Computed values

[r2SCAN] Fe4GaPb in Amm2: V/N = 16.3 A^3/atom
[r2SCAN+D4] GeLa3Te2 in Fddd: ρ = 6.23 g/cm³, formation energy with respect to competing phases = -21 meV per atom, density of states at the Fermi energy = 0.37 per eV per atom
[r2SCAN+U] BaCu2O4 (barium copper oxide) in Fmmm: V/N = 15.7 A^3/atom
[PBEsol] Nd2O7SbY in C222_1 (remark: 4f levels left out): computed minimum direct band gap = 2.97 eV